Relaxed structures from a DFT study of Mg on Al's site at the Al core of the 30° Shockley partial in AlP (F-43m)

They can include metastable forms and reference structures, such as a clean host or a free molecule. Learned potentials proposed many of the starting structures, and made any amorphous part.

The defect in the dipole's cell (Al287MgP288, charge +2, net moment 1 μB), relaxed in r2SCAN:
576
Lattice="20.7067 -18.9869 0.9243 19.6401 18.9869 -0.847 0 0 15.4947" pbc="T T T"
P 12.065 9.076 -0.356
Al 27.739 9.875 -0.306
P 16.599 5.922 -0.193
P 23.319 5.915 -0.155
Al 18.84 6.704 -0.159
Al 25.542 6.713 -0.207
P 18.814 9.074 -0.182
P 25.517 9.076 -0.222
Al 14.317 9.858 -0.248
Al 21.051 9.859 -0.175
P 14.344 12.238 -0.235
P 21.054 12.23 -0.151
Al 16.595 13.022 -0.164
Al 23.285 13.018 -0.178
P 21.156 2.753 -0.069
Al 23.377 3.547 -0.086
Al 16.667 3.555 -0.122
P 16.659 15.399 -0.092
P 23.307 15.389 -0.111
Al 18.913 16.204 -0.063
Al 14.696 0.403 0.046
Al 27.91 0.416 0.034
P 12.533 -0.443 0.13
P 19.054 -0.4 0.06
P 25.723 -0.414 0.094
Al 21.279 0.386 0.054
P 16.961 -3.553 0.198
P 23.693 -3.57 0.211
Al 19.189 -2.767 0.17
Al 25.928 -2.782 0.25
Al 12.556 -2.817 0.273
P 28.287 -6.721 0.386
Al 10.359 -6.074 0.445
P 30.543 -3.493 0.392
Al 30.531 -5.897 0.475
P 10.396 -3.751 0.45
P 8.101 -6.759 0.567
Al 5.883 -2.794 0.676
Al 32.819 -2.759 0.753
P 5.932 -0.412 0.808
Al 3.776 0.428 0.907
P 33.006 -0.367 1.042
P 39.804 -0.406 0.998
Al 37.592 0.403 1.041
P 4.089 2.782 1.149
Al 6.365 3.549 1.221
P 6.419 5.921 1.326
Al 33.342 3.638 1.379
P 33.356 5.99 1.437
Al 8.681 6.677 1.505
P 9.253 -0.592 1.609
P 11.03 2.714 1.61
P 31.099 2.945 1.597
Al 28.867 6.791 1.618
P 28.865 9.14 1.625
Al 10.94 9.883 1.56
Al 13.27 3.544 1.728
P 13.215 5.916 1.654
P 26.666 5.939 1.728
Al 15.462 6.702 1.731
P 15.448 9.076 1.7
Al 24.399 9.861 1.723
P 24.395 12.228 1.745
P 17.797 2.76 1.838
Al 26.707 3.573 1.791
P 19.965 5.915 1.787
Al 22.196 6.703 1.78
P 22.169 9.072 1.76
Al 17.693 9.861 1.752
P 17.709 12.235 1.774
Al 19.95 13.025 1.794
P 24.501 2.758 1.861
Al 20.029 3.547 1.856
P 20.003 15.4 1.867
Al 22.241 16.205 1.852
P 15.724 -0.397 2.038
P 22.403 -0.411 2.009
P 29.038 -0.411 1.999
Al 11.358 0.385 1.983
Al 17.946 0.396 1.998
Al 24.61 0.392 2.005
Al 31.095 0.656 1.97
P 18.095 -16.212 2.095
Al 20.334 -15.412 2.068
P 20.322 -3.562 2.116
Al 15.852 -2.765 2.139
Al 22.552 -2.779 2.129
P 20.393 -13.042 2.155
Al 22.636 -12.255 2.169
Al 15.948 -12.224 2.207
P 15.942 -9.861 2.242
P 22.655 -9.882 2.202
Al 18.176 -9.08 2.2
Al 24.899 -9.101 2.249
P 18.149 -6.713 2.19
P 24.89 -6.725 2.227
Al 20.383 -5.93 2.178
P 13.634 -3.567 2.232
P 27.093 -3.562 2.219
Al 13.676 -5.936 2.267
Al 27.133 -5.941 2.298
Al 9.224 -2.896 2.301
Al 29.335 -2.767 2.274
P 29.407 -9.919 2.39
Al 11.467 -9.095 2.374
P 11.454 -6.738 2.407
P 31.665 -6.708 2.437
Al 6.981 -5.978 2.515
Al 33.925 -5.95 2.612
P 6.997 -3.614 2.564
Al 7.243 0.396 2.619
P 33.978 -3.564 2.677
Al 36.254 -2.79 2.771
P 2.749 -0.407 2.853
P 36.455 -0.415 2.949
Al 0.542 0.406 2.895
Al 34.265 0.408 2.983
P 7.544 2.716 3.142
P 34.407 2.777 3.28
Al 32.244 6.762 3.396
Al 9.826 3.458 3.483
P 9.819 5.853 3.469
P 29.995 6.043 3.538
P 12.065 9.075 3.519
Al 29.995 3.708 3.553
Al 12.063 6.685 3.57
Al 14.316 9.861 3.624
Al 27.745 9.896 3.574
P 14.338 12.244 3.635
P 14.406 2.754 3.704
P 27.836 2.779 3.729
P 16.593 5.914 3.682
P 23.322 5.921 3.72
Al 18.835 6.702 3.716
Al 25.544 6.722 3.667
P 18.815 9.074 3.692
P 25.522 9.088 3.653
Al 21.053 9.863 3.699
P 21.065 12.237 3.722
Al 16.591 13.022 3.71
Al 23.3 13.031 3.696
P 21.162 2.757 3.806
Al 16.654 3.543 3.756
Al 23.38 3.554 3.788
P 16.646 15.399 3.784
P 23.356 15.408 3.761
Al 18.898 16.201 3.811
P 19.086 -0.403 3.935
Al 14.538 0.394 3.94
Al 21.298 0.391 3.935
Al 27.931 0.41 3.925
P 21.435 -16.209 3.999
Al 16.999 -15.405 4.046
Al 23.685 -15.413 4.017
Al 19.202 -2.771 4.046
P 12.278 -0.407 4.049
P 25.741 -0.413 3.961
P 17.044 -13.035 4.13
P 23.752 -13.042 4.109
Al 19.282 -12.244 4.099
P 19.29 -9.873 4.134
Al 21.53 -9.089 4.135
P 21.511 -6.718 4.122
Al 17.033 -5.928 4.129
P 16.979 -3.561 4.071
P 23.697 -3.567 4.085
Al 25.933 -2.78 4.127
Al 26.003 -12.261 4.177
P 26.033 -9.882 4.198
Al 14.83 -9.082 4.19
P 14.806 -6.72 4.187
Al 23.752 -5.939 4.151
Al 12.491 -2.772 4.152
P 12.602 -9.876 4.276
Al 28.283 -9.102 4.303
P 28.293 -6.709 4.257
Al 10.304 -5.911 4.328
Al 30.539 -5.894 4.345
P 10.256 -3.506 4.339
P 30.566 -3.483 4.26
P 8.092 -6.729 4.445
Al 5.958 -2.79 4.544
Al 32.855 -2.783 4.612
P 6.226 -0.415 4.635
Al 3.963 0.396 4.754
P 33.151 -0.415 4.92
P 39.751 -0.409 4.877
Al 37.549 0.407 4.918
Al 31.09 0.655 4.953
P 4.121 2.765 5.014
Al 6.385 3.539 5.077
Al 33.359 3.648 5.242
P 6.429 5.916 5.187
P 33.362 5.996 5.315
Al 8.685 6.68 5.371
Al 10.941 9.886 5.433
P 10.985 2.684 5.51
P 31.133 2.923 5.454
P 13.203 5.898 5.532
Al 28.874 6.776 5.491
P 28.868 9.127 5.495
Al 13.245 3.52 5.612
P 26.668 5.939 5.6
Al 15.454 6.694 5.604
P 15.444 9.07 5.571
P 22.166 9.072 5.634
Al 17.69 9.858 5.624
Al 24.396 9.859 5.597
P 17.709 12.234 5.645
P 24.389 12.224 5.624
P 17.8 2.761 5.709
P 24.504 2.758 5.733
Al 20.03 3.549 5.728
Al 26.707 3.575 5.656
P 19.964 5.917 5.661
Al 22.194 6.705 5.654
Al 19.951 13.026 5.664
P 20.006 15.401 5.731
Al 22.245 16.21 5.71
P 15.737 -0.404 5.848
Al 17.951 0.396 5.842
Al 20.328 -15.408 5.943
P 22.421 -0.407 5.891
P 29.174 -0.365 5.862
Al 24.635 0.393 5.884
P 18.087 -16.21 5.969
P 20.39 -13.038 6.028
Al 22.633 -12.245 6.043
P 20.328 -3.558 5.997
Al 15.851 -2.771 5.995
Al 22.56 -2.776 6.006
Al 15.955 -12.22 6.083
P 15.945 -9.858 6.121
P 22.656 -9.873 6.075
Al 18.179 -9.077 6.077
Al 24.903 -9.093 6.125
P 18.152 -6.71 6.069
P 24.899 -6.715 6.101
Al 13.679 -5.944 6.123
Al 20.386 -5.928 6.055
P 13.634 -3.577 6.063
P 27.118 -3.545 6.09
Al 29.362 -2.74 6.136
Al 11.237 0.375 6.068
Al 11.468 -9.104 6.212
P 11.456 -6.748 6.21
Al 27.145 -5.93 6.172
P 29.409 -9.915 6.26
P 31.666 -6.704 6.311
Al 6.974 -5.984 6.404
Al 9.196 -2.89 6.403
Al 33.927 -5.952 6.491
P 6.974 -3.626 6.479
P 33.979 -3.566 6.561
Al 36.253 -2.786 6.652
P 2.773 -0.399 6.656
Al 0.559 0.407 6.723
Al 7.119 0.418 6.708
P 36.438 -0.408 6.845
Al 34.253 0.446 6.883
P 7.505 2.752 7.038
P 9.206 -0.582 7.083
P 34.409 2.799 7.158
P 9.811 5.867 7.343
Al 32.243 6.777 7.271
Al 9.802 3.478 7.371
Al 29.997 3.659 7.411
P 30.009 6.005 7.405
Al 12.06 6.689 7.444
P 12.065 9.078 7.391
Al 27.737 9.877 7.444
Al 25.539 6.713 7.541
P 25.516 9.076 7.525
Al 14.318 9.859 7.497
P 14.344 12.239 7.508
P 14.43 2.758 7.574
P 27.83 2.792 7.602
Al 16.665 3.557 7.626
P 16.598 5.924 7.556
P 23.317 5.917 7.593
Al 18.838 6.706 7.59
P 18.813 9.076 7.566
Al 21.049 9.861 7.573
P 21.052 12.232 7.598
Al 16.595 13.024 7.583
Al 23.283 13.02 7.571
P 23.306 15.39 7.638
P 21.157 2.754 7.678
Al 23.377 3.551 7.661
P 16.658 15.402 7.656
Al 18.913 16.205 7.683
P 19.055 -0.399 7.809
P 25.803 -0.405 7.825
Al 14.693 0.404 7.795
Al 21.28 0.388 7.804
Al 27.997 0.441 7.773
P 21.441 -16.209 7.864
Al 17.006 -15.399 7.925
Al 23.692 -15.414 7.877
P 16.961 -3.554 7.945
Al 19.19 -2.767 7.918
P 12.531 -0.444 7.878
P 17.048 -13.031 8.006
P 23.755 -13.043 7.973
Al 26.008 -12.269 8.044
Al 19.285 -12.241 7.975
P 19.296 -9.871 8.008
Al 21.535 -9.086 8.011
P 21.519 -6.714 7.996
Al 17.023 -5.923 8.003
Al 23.76 -5.933 8.025
P 23.713 -3.559 7.958
Al 12.555 -2.817 8.021
Al 25.953 -2.776 8
P 26.034 -9.888 8.07
Al 14.82 -9.075 8.065
P 14.791 -6.709 8.064
P 28.293 -6.711 8.132
P 30.557 -3.483 8.136
P 12.584 -9.85 8.151
Al 28.284 -9.104 8.176
Al 10.358 -6.075 8.193
Al 30.537 -5.895 8.221
P 10.395 -3.751 8.198
P 8.1 -6.758 8.316
Al 5.881 -2.792 8.425
Al 32.84 -2.79 8.493
P 5.931 -0.41 8.556
P 39.807 -0.404 8.739
Al 3.775 0.429 8.655
P 33.094 -0.403 8.782
Al 37.598 0.408 8.78
P 4.088 2.783 8.896
Al 6.365 3.55 8.968
Al 33.369 3.65 9.13
P 6.419 5.921 9.072
P 33.359 5.997 9.186
Al 31.12 0.646 9.298
Al 8.681 6.678 9.251
Al 10.939 9.885 9.308
P 9.252 -0.592 9.358
P 11.029 2.714 9.358
P 31.126 2.936 9.353
P 13.214 5.917 9.402
Al 28.877 6.773 9.354
P 15.446 9.079 9.448
P 28.869 9.125 9.363
Al 13.269 3.545 9.476
Al 26.706 3.574 9.544
P 19.964 5.916 9.535
P 26.67 5.937 9.471
Al 15.461 6.704 9.479
Al 22.195 6.705 9.529
P 22.168 9.073 9.507
Al 17.691 9.863 9.5
Al 24.398 9.861 9.471
P 17.706 12.238 9.523
P 24.395 12.228 9.492
Al 19.948 13.027 9.542
P 17.796 2.761 9.585
P 24.504 2.756 9.602
Al 20.029 3.548 9.603
P 20 15.401 9.615
Al 22.239 16.205 9.6
P 22.427 -0.408 9.744
Al 11.357 0.385 9.731
Al 17.944 0.396 9.745
Al 24.642 0.391 9.737
P 18.096 -16.208 9.843
Al 20.336 -15.41 9.815
P 15.723 -0.397 9.784
P 29.126 -0.388 9.781
P 20.395 -13.039 9.901
Al 22.639 -12.252 9.916
P 22.658 -9.878 9.949
Al 18.179 -9.077 9.948
P 18.152 -6.71 9.936
Al 20.386 -5.927 9.924
P 20.328 -3.558 9.861
Al 15.851 -2.765 9.885
Al 22.56 -2.776 9.874
Al 15.954 -12.22 9.958
P 15.944 -9.858 9.989
Al 24.903 -9.096 9.997
P 24.898 -6.718 9.975
Al 13.675 -5.938 10.014
Al 27.143 -5.933 10.049
P 13.634 -3.568 9.979
P 27.117 -3.549 9.971
Al 9.223 -2.896 10.049
Al 29.369 -2.77 10.037
P 29.407 -9.918 10.136
Al 11.468 -9.099 10.119
P 11.454 -6.741 10.153
P 31.663 -6.706 10.187
Al 6.98 -5.977 10.264
P 6.997 -3.613 10.312
Al 33.927 -5.957 10.361
P 33.981 -3.577 10.426
Al 7.242 0.396 10.367
Al 36.251 -2.784 10.519
P 2.746 -0.406 10.601
Al 0.538 0.406 10.643
P 36.465 -0.407 10.683
Al 34.284 0.436 10.759
P 7.544 2.716 10.889
P 34.408 2.801 11.044
Al 9.825 3.458 11.231
P 9.818 5.853 11.215
Al 32.245 6.761 11.151
Al 29.985 3.685 11.334
P 29.999 6.025 11.271
Al 12.063 6.686 11.318
P 12.064 9.075 11.266
Al 27.748 9.889 11.315
P 16.593 5.914 11.43
Al 25.546 6.72 11.414
P 18.814 9.074 11.439
P 25.524 9.086 11.398
Al 14.314 9.863 11.374
Al 21.052 9.864 11.447
P 14.334 12.244 11.389
Al 23.299 13.031 11.443
P 14.406 2.754 11.451
P 21.163 2.756 11.549
P 27.824 2.778 11.48
Al 16.654 3.544 11.503
Al 23.382 3.552 11.533
P 23.324 5.919 11.465
Al 18.835 6.702 11.464
P 21.064 12.238 11.47
Al 16.586 13.025 11.459
P 16.64 15.403 11.533
P 23.355 15.408 11.509
Al 18.893 16.202 11.561
P 21.433 -16.21 11.747
P 19.09 -0.403 11.675
P 25.757 -0.412 11.692
Al 14.538 0.394 11.687
Al 21.305 0.39 11.67
Al 27.951 0.42 11.712
Al 17.001 -15.398 11.799
Al 23.683 -15.414 11.765
Al 19.285 -12.241 11.847
P 16.98 -3.56 11.817
P 23.699 -3.566 11.829
Al 19.203 -2.77 11.79
P 12.278 -0.408 11.797
P 17.049 -13.029 11.88
P 23.751 -13.043 11.856
Al 26.002 -12.263 11.924
P 19.292 -9.871 11.881
P 26.032 -9.885 11.945
Al 14.83 -9.082 11.939
Al 21.531 -9.088 11.882
P 14.806 -6.719 11.934
P 21.511 -6.717 11.868
Al 17.034 -5.927 11.875
Al 23.752 -5.94 11.898
Al 12.491 -2.773 11.899
Al 25.936 -2.782 11.877
P 12.602 -9.876 12.023
P 28.292 -6.714 12.007
P 30.568 -3.483 12.029
Al 28.283 -9.104 12.05
Al 10.305 -5.913 12.074
Al 30.537 -5.889 12.098
P 10.257 -3.508 12.086
P 8.094 -6.734 12.189
Al 5.957 -2.79 12.292
Al 32.872 -2.773 12.368
P 6.224 -0.415 12.383
Al 3.96 0.395 12.502
P 33.2 -0.441 12.625
P 39.746 -0.408 12.626
Al 37.54 0.403 12.67
P 4.119 2.764 12.761
Al 6.384 3.538 12.824
P 6.427 5.914 12.935
Al 33.339 3.672 13.014
P 33.375 6.019 13.07
Al 8.684 6.678 13.118
P 31.122 3.01 13.228
Al 28.879 6.771 13.234
P 28.869 9.124 13.236
Al 10.939 9.885 13.181
P 10.985 2.684 13.258
P 13.203 5.898 13.279
P 26.669 5.938 13.345
P 15.443 9.07 13.319
Al 24.398 9.857 13.343
Mg 31.143 0.596 13.365
Al 13.246 3.52 13.359
Al 26.702 3.574 13.416
P 19.966 5.915 13.406
Al 15.454 6.694 13.352
Al 22.197 6.702 13.4
P 22.168 9.07 13.38
Al 17.689 9.858 13.372
P 17.708 12.234 13.392
P 24.39 12.223 13.37
Al 19.95 13.026 13.412
P 17.801 2.76 13.455
P 24.499 2.755 13.478
Al 20.032 3.547 13.474
P 20.004 15.401 13.478
Al 22.243 16.209 13.458
P 15.74 -0.404 13.594
P 22.413 -0.41 13.628
Al 17.955 0.395 13.585
Al 24.626 0.388 13.618
P 18.083 -16.214 13.72
Al 20.323 -15.412 13.692
P 20.325 -3.559 13.742
Al 15.852 -2.771 13.741
Al 22.556 -2.778 13.75
P 28.997 -0.449 13.665
P 20.387 -13.042 13.777
Al 22.629 -12.252 13.791
Al 15.961 -12.208 13.833
P 22.649 -9.882 13.823
Al 18.182 -9.073 13.825
P 18.152 -6.707 13.816
P 24.881 -6.735 13.849
Al 20.386 -5.928 13.801
P 13.635 -3.577 13.81
P 27.08 -3.59 13.842
Al 11.238 0.375 13.815
P 15.949 -9.848 13.87
Al 24.894 -9.107 13.872
Al 27.124 -5.958 13.922
Al 13.679 -5.944 13.87
Al 29.311 -2.771 13.899
P 29.407 -9.919 14.008
Al 11.468 -9.103 13.96
P 11.456 -6.747 13.957
P 31.662 -6.708 14.062
Al 6.976 -5.987 14.149
Al 9.196 -2.891 14.15
Al 33.921 -5.95 14.247
P 6.975 -3.628 14.224
P 33.969 -3.569 14.327
Al 36.241 -2.787 14.405
P 2.769 -0.399 14.405
Al 0.553 0.405 14.474
Al 7.119 0.417 14.455
P 36.436 -0.412 14.608
Al 34.242 0.419 14.618
P 9.207 -0.583 14.829
P 7.505 2.752 14.785
P 34.401 2.785 14.909
Al 32.235 6.782 15.021
Al 9.802 3.477 15.118
P 9.81 5.866 15.091
Al 29.985 3.694 15.157
P 29.993 6.039 15.172
Al 12.06 6.688 15.191
P 14.431 2.757 15.321
P 27.822 2.784 15.35
P 21.44 -16.212 15.612
Al 23.691 -15.417 15.625
Al 16.993 -15.406 15.674
P 23.753 -13.046 15.721
Al 19.282 -12.245 15.723
P 21.51 -6.721 15.744
P 17.046 -13.035 15.755
Al 26.007 -12.273 15.792
P 19.292 -9.875 15.756
P 26.031 -9.894 15.818
Al 14.82 -9.072 15.814
Al 21.53 -9.092 15.759
P 14.791 -6.707 15.812
Al 17.023 -5.922 15.751
Al 23.749 -5.942 15.772
P 12.583 -9.845 15.901
Al 28.281 -9.111 15.925
